DFT results

Formula  System  Method  Remark  Defect charge transition energy (+4/+3) above the valence band edge of orthorhombic Hf$_{0.5}$Zr$_{0.5}$O$_2$ [eV]
an O vacancy with added N near the interface of orthorhombic Hf0.5Zr0.5O2(100) on amorphous SiO2  0.3 Å into the orthorhombic Hf0.5Zr0.5O2 from interface 1  HISS  one site in one model; the passivant doesn't stay bonded at the defect; includes a wider rearrangement of the stack; the same calculation in HSE06 missed its lab check  2.04